[rev-vdW-DF2//r²SCAN+rVV10] bare (0001) face of ruthenium, tetrakis(ethylmethylamido)hafnium adsorbed on a full inhibitor layer of butylphosphonic acid (bound by BuPO3H2 → PC4H10O3* + ½ H2; 5.7 per nm²), less one molecule per cell,, 1.57 nm² cell (remark: not checked against measurements; the reference layer relaxed to a lower form): molecular adsorption energy (negative if bound) = -0.61 eV
[r²SCAN+rVV10] glassy HfSiO4, one Ne atom, at one cell's bottleneck, in a ring of 2 Hf, 4 Si and 6 O atoms, centred 1.85 Å from the nearest atom of the undisturbed glass, closest contact Ne to O 2.29 Å (remark: not checked against measurements; a learned potential made the glass): permeation barrier (highest point on the lowest-barrier path through the glass, relative to the free gas) = 0.79 eV, Ea for diffusion (highest transition state on the easiest route through the glass vs. the most stable site) = 0.93 eV, ZPE-corrected minus uncorrected permeation barrier = 0.03 eV
[PBE0-D3(BJ)/SMD//B3LYP-D4] aqueous cleavage of the Si-C bond of Si(OH)3-C≡CH (a cluster model of a low-k film, as made or after a plasma) by OH⁻, 3 further explicit waters, etchant at 1 mol/L, associative path (remark: this method missed its lab check): ΔGRC relative to isolated reactants (T = 25 °C) = -24.0 kJ/mol, activation free energy ΔG‡ from the isolated reactants to TS1 at 25 °C (H transfer with formation of the Si-O bond) = 40.1 kJ/mol, Gibbs free energy of the intermediate (adduct) relative to the separated reactants at 25 °C = 3.6 kJ/mol, G(TS2) − ΣG(isolated reactants) for Si–C bond breaking with H transfer at 25 °C = 25.1 kJ/mol, ΔG of the product complex vs. separated reactants (25 °C) = -60.8 kJ/mol
[r²SCAN+rVV10] perovskite-phase SrTiO3 with Sn occupying 2 of the Ti sites in 8 formula units, one quasi-random cell, stress-free, space group Cmc21 (remark: not checked against measurements; its symmetry isn't settled): theoretical energy band gap = 2.54 eV
[r2SCAN meta-GGA] amorphous mixed oxide of indium, gallium and zinc in the atomic proportions 2:2:1, 28 In atoms, defect-free, quenched sample 7 (remark: not checked against measurements; a learned potential made the glass): site-averaged In 1s binding energy shift ΔEB neglecting final-state effects for the 9 atoms with a first coordination shell of 5 O, relative to the overall In average = 0.01 eV, site-averaged In 1s binding energy shift ΔEB neglecting final-state effects for the 18 atoms with a first coordination shell of 6 O, relative to the overall In average = -0.05 eV
[r2SCAN meta-GGA] RhSi (rhodium monosilicide) (P213, No. 198), free-standing [110] NW (diameter 0.44 nm), 8 atoms per repeat, as Rh4Si4: proportion of bulk bonds up to 2.98 Å long missing from the unrelaxed as-cut structure = 60 %, proportion of under-coordinated atoms in the unrelaxed, as-cut geometry = 100 %
[r²SCAN+rVV10] ZnCl2 adsorbed at the bare (010) face of β-Ga2O3, coverage 0.73 per nm², intact (remark: the surface is metastable, as it has a lower form; at best metastable, as a reacted form is lower in r2SCAN+rVV10): slab deformation energy = 0.85 eV, energy cost of distorting the adsorbate from its free geometry to its adsorbed geometry = 0.63 eV, ΔE_int of the deformed adsorbate and slab = -4.61 eV, adsorption energy contribution from nonlocal vdW correlation = -0.38 eV, ZPE change on adsorption = 0.04 eV, highest adsorbate harmonic frequency = 382 1/cm
[HSE06 hybrid DFT] hydrogen interstitial near the heterointerface of an amorphous Al2O3 film on amorphous In3GaZn2O8, 0.2 Å into the amorphous Al2O3 from interface 2, bonded to 1 O at charge +1, bonded to 1 Ga at charge -1 (remark: one site in one model; one charge is only metastable; the H stays a proton, with its electrons on the stack's own atoms; this method missed its lab check; includes rebonding): unrelaxed trap level (0 → +1, initial-state geometry) above the valence band top of amorphous In3GaZn2O8 = 1.27 eV, relaxation energy after the vertical transition from charge 0 to +1 = 3.55 eV, ΔQ between the relaxed geometries of charge states +1 and 0 = 13.3 amu^½ Å
[ωB97M-V/SMD//B3LYP-D4 with 12 explicit outer waters] aqueous [Cu(CN)(H2O)3], roughly tetrahedral, singlet, ligand bound by 1 C; ligand, in any protonation state: cyanide: net intrinsic atomic orbital charge of the outer-sphere water molecules = 0.09 e
[DFT (PBEsol)] yttrium- and gadolinium-doped Pca2_1 ZrO2 with the two dopants on 6.25% and 6.25% of the cation sites respectively and 3.12% of the O sites vacant for charge compensation, stress-free, one quasi-random Zr28Y2Gd2O62 cell, single domain, axis 1 the long one and 3 along the polarization as counted from fluorite (remark: not checked against measurements; a more distorted form of the stress-free polar phase is lower): C11 = 324 GPa, C22 = 349 GPa, C33 = 363 GPa, C23 = 131 GPa, C13 = 118 GPa, C12 = 139 GPa
[ωB97X-D3(BJ)] gaseous Zn(iPr), name: isopropylzinc: center-to-ligand Zn-C separation = 2.082 Å
[PBE0-D3(BJ) on r²SCAN+rVV10 geometries] organosilicate glass (SiCOH) with two methyl groups to three Si (modelled as Si27C18O45H54), one N2 molecule (remark: not checked against measurements; the glass is a bond-switching model): binding energy at the deepest site in the host (free gas as zero, negative if bound, median across 5 cells) = -0.22 eV
[r²SCAN+rVV10] vacuum-separated ZrO2 (001) slab containing 6 cation layers and constructed from the monoclinic structure (space group P21/c), with 1 HCl taken up on each face per 27 Å² cell (remark: not checked against measurements; sensitive to the arrangement of H): mean bond length of Cl bound to 1 cation (at the face with the lower vacuum level) = 2.50 Å, mean Bader charge of Cl bound to 1 cation (at the face with the lower vacuum level) = -0.70 e, average metal–oxygen bond distance for O bonded to 2 cations on the side with the lower vacuum level = 1.98 Å, average Bader charge of O bonded to 2 cations at the surface with the lower vacuum level = -1.25 e, average metal–oxygen bond distance for O bonded to 3 cations on the side with the lower vacuum level = 2.08 Å, average Bader charge of O bonded to 3 cations at the surface with the lower vacuum level = -1.30 e
[scalar-relativistic r²SCAN] free pair of neutral manganese and tin atoms, lowest electronic state found, head-on collision, by centre-of-mass energy (remark: not checked against measurements): distance of closest approach at 1 eV = 1.953 Å, distance of closest approach at 3 eV = 1.845 Å, distance of closest approach at 10 eV = 1.638 Å, distance of closest approach at 30 eV = 1.396 Å, distance of closest approach at 100 eV = 1.111 Å, distance of closest approach at 300 eV = 0.850 Å
[r²SCAN+rVV10 on rescaled rev-vdW-DF2 geometries] Ir(111) with one Ir atom 4.4 Å below the surface replaced by Ru (remark: the same calculation in rev-vdW-DF2 missed its lab check on pure metals): Ru_Ir defect formation energy with chemical potentials from solid Ru and solid Ir = -0.18 eV
[rev-vdW-DF2] Al(N(CH3)2)2(acac) on Al/Co-terminated CoAl(110), acac: acetylacetonate: ZPE change on adsorption = 0.01 eV, net Bader charge of the adsorbate = -1.43 e, ΔΦ (after minus before adsorption) at one adsorbate per 1.6 nm² = -0.82 eV, largest harmonic frequency of the adsorbed species = 3022 1/cm
[a collision-limit estimate on ωB97M(2)//PBE0-D3(BJ)] gas-phase reaction MgCp(NHtBu) → MgCp + NHtBu (remark: not checked against measurements): log10 of an upper bound on the high-pressure rate constant in s⁻¹ at 200 °C = -16.4, log10 of an upper bound on the high-pressure rate constant in s⁻¹ at 300 °C = -10.2, log10 of an upper bound on the high-pressure rate constant in s⁻¹ at 400 °C = -5.9
[LAK on r²SCAN geometries] non-crystalline InGaZnO4, In atom (bonded to 5 O; 3.91 Å from the defect) at an O vacancy (charge 0; the missing O was bonded to 1 In, 2 Ga and 1 Zn; nearest metals Ga at 1.5 Å, Ga at 1.7 Å, Zn at 2.2 Å, In at 2.4 Å and Ga at 3.5 Å) (remark: such values missed their lab check, which had only other elements; a learned potential made the glass): ¹¹⁵In quadrupolar coupling constant C_Q = 92 MHz
[r²SCAN+rVV10//rev-vdW-DF2] SiF adsorbed on Ni/Si-terminated NiSi(010) (axes b < a < c) (remark: the same calculation in rev-vdW-DF2 missed its lab check): reaction energy to form it from the gases HF, SiH4 and H2 = -2.20 eV
[DD-RSH-CAM] 4H-SiC (P63mc), Ag on C's site, on the 2b site with 4 Si neighbours at a mean 1.88 Å (remark: a lower state may be missing): 0–0 transition energy for hole capture starting from charge state +1 = 1.81 eV, Franck–Condon relaxation energy on hole trapping by the +1 charge state = 0.24 eV, avg. phonon energy (h⁺ capture at q = +1) = 73 meV, classical energy barrier for hole capture by multiphonon emission at charge +1 = 2.50 eV, PL band maximum ħω_max for radiative capture of a VBM hole in charge state +1 = 1.56 eV, emission linewidth at room temperature for hole capture by the +1 charge state = 0.33 eV
[r²SCAN + Boltzmann transport] C54 titanium disilicide (Fddd, No. 70), with a the shortest axis and c the longest (remark: this method missed its lab check): phonon-limited electrical resistivity along a at 673 K = 26.0 μΩ cm, electrical resistivity due to phonon scattering at 673 K, current along b = 28.9 μΩ cm, electron-phonon resistivity at 673 K along [001] = 29.6 μΩ cm, direction-averaged phonon-limited resistivity at 673 K = 28.1 μΩ cm
[r²SCAN-D4/SMD//B3LYP-D4] cleavage of the Zr–O bond of Zr(OH)3–OSi(OH)3, a molecular model of zirconium silicate, by H2O2 in aqueous solution with retention of the O–O linkage, 3 further explicit waters, etchant at 1 mol/L, a path on which the metal first binds the new group (remark: this method missed its lab check; the change with temperature is unreliable; the metal has fewer neighbors than in many solids, so may react far more easily than its film; the metal may hold too few waters; ωB97M-V's barriers on metals are below measured ones; forms with a further bridge, which can be much lower, were left out): base-10 logarithm of the per-bond Eyring rate in s⁻¹ at 80 °C and an etchant concentration of 1 mol L⁻¹ = 7.4
[r²SCAN on r²SCAN+rVV10 geometries] bare Si(100) p(2×2) surface with tilted dimers, intact adsorbed BH3, coverage 0.85 per nm² (remark: partly dissociated, with a bond stretched by over 18%): ΔE_vac relative to the adsorbate-free surface = 0.06 eV
[r²SCAN-D4//ωB97X-D3(BJ)] free-electron capture by gas-phase C4H2 with loss of neutral C2H to form C2H⁻, parent molecule: butadiyne (remark: not checked against measurements): thermodynamic threshold energy at 0 K = 4.11 eV
[ωB97M-V//ωB97X-D3(BJ)] gaseous Mo(C6H6)(CO)⁺, doublet, cation of: (benzene)(carbonyl)molybdenum: electronic energy of the S = 3/2 state relative to the S = 1/2 state = 0.50 eV
[ωB97M-V/C-PCM//B3LYP-D4] aqueous cleavage of the Sn-O bond of Sn(CH3)(OH)2-OSn(OH)2CH3 (a cluster model of a tin-oxo resist) by HF with H3O⁺, 3 further explicit waters, etchant at 1 mol/L, its parts already together, an alternative to the lowest path found, a path on which the metal first binds the new group (remark: this method missed its lab check; the metal has fewer neighbors than in many solids, so may react far more easily than its film; the metal may hold too few waters; ωB97M-V's barriers on metals are below measured ones; forms with a further bridge, which can be much lower, were left out): free energy of activation ΔG_act (25 °C, max. rise from reactants or any prior minimum) = 67.4 kJ/mol
[r2SCAN meta-GGA] amorphous In-Ga-O with In:Ga = 3:1, In atom (neighbours O at 2.08, 2.16, 2.22, 2.24 and 2.31 Å; H at 1.96 Å; nearest metal In at 3.04 Å; 1.96 Å from the defect) at an O vacancy holding one H (charge +1; as H on metal; the missing O was bonded to 3 In and 1 Ga; nearest metals In at 2.0 Å, In at 2.2 Å, In at 2.3 Å, Ga at 2.9 Å and In at 3.7 Å) (remark: not checked against measurements; a learned potential made the glass; without the cell's charged background, about 0.2 eV higher per unit of positive charge; with the core hole its sign may differ): In 1s binding energy shift in the initial-state approximation, relative to the In mean in the pristine film = 0.35 eV, initial-state chemical shift of the In 1s XPS binding energy from the same atom's defect-free value = 0.73 eV
[a collision-limit estimate on ωB97M-V//PBE0-D3(BJ)] gas-phase reaction ReCp(CO)2(PH3) → ReCp(CO)2 + PH3 (remark: not checked against measurements): log10 of an upper bound on the high-pressure rate constant in s⁻¹ at 200 °C = -7.3, log10 of an upper bound on the high-pressure rate constant in s⁻¹ at 300 °C = -2.9, log10 of an upper bound on the high-pressure rate constant in s⁻¹ at 400 °C = 0.2
[harmonic transition-state theory on RPBE//rev-vdW-DF2] the reaction CH3C(CH2)O* + O* → CH3C(CH)O* + OH* on Mo(110): log10 of the forward rate coefficient in s⁻¹ per surface site at 200 °C, for unit coverages of the reactants = -1.1, log10 of the forward rate coefficient in s⁻¹ per surface site at 300 °C, for unit coverages of the reactants = 1.4, log10 of the forward rate coefficient in s⁻¹ per surface site at 400 °C, for unit coverages of the reactants = 3.1, base-10 logarithm of the per-site reverse rate constant in s⁻¹ at 300 °C and unit coverages = 7.3
[scalar-relativistic r²SCAN] free pair of neutral chromium and tungsten atoms, lowest electronic state found, relative to the separate atoms (remark: not checked against measurements; lacks spin-orbit coupling, which matters here): pair potential V(r) at r = 1 Å = 120.7 eV, pair potential V(r) at r = 1.1 Å = 69.36 eV, pair potential V(r) at r = 1.2 Å = 38.74 eV, pair potential V(r) at r = 1.3 Å = 20.49 eV, pair potential V(r) at r = 1.4 Å = 9.856 eV, pair potential V(r) at r = 1.5 Å = 3.939 eV
[DD-PBE0 on HSE06 geometries] 2H-aluminium nitride, germanium at the nitrogen position, charge +1, spin 1, about Cs symmetry, nucleus: Al with 3 N at 1.84 to 1.87 Å and 1 Ge at 2.32 Å, 2.32 Å from the atom with the most spin, mean of 2 alike: ²⁷Al quadrupolar coupling constant = 10.3 MHz, Voronoi spin population of the atom = 0.124 electrons
[r2SCAN meta-GGA] InGaZnO4 (R3m) containing 3.1×10²¹ cm⁻³ of Ti_In defects (25% of In sites), crystal with Ga and Zn in separate layers, periodic array of neutral dopants, at the undoped r2SCAN lattice, no spin-orbit coupling (remark: not checked against measurements; dopant states pin the Fermi level, so the carrier count is an estimate): EF − EC = 0.748 eV